tetragonal OsPt₆Ni (space group P4/mmm, tetragonal)
functional: PBEsol+DMFT
max. long-lived d moment (PM state): 0.441 μB
max. d-shell μ_inst: 1.045 μB
mass enhancement factor: 1.397

tetragonal CrPt₂Ga (space group P4/mmm, tetragonal)
functional: PBEsol+DMFT
max. long-lived d moment (PM state): 4.002 μB
max. d-shell μ_inst: 4.140 μB